{"compound": "the reaction Mo((CH3)3CN)2(N(CH3)2)2* → Mo((CH3)3CN)2(N(CH3)2)* + N(CH3)2* on Mo(110) precovered with 9.1 CO per nm²", "system": "1.75 nm² cell", "method": "optB88-vdW//rev-vdW-DF2", "remark": "the same calculation in rev-vdW-DF2 missed its lab check on clean surfaces' barriers; any barrier to entering the layer is left out", "energy of the transition state relative to the gas-phase reactant [eV]": -1.41}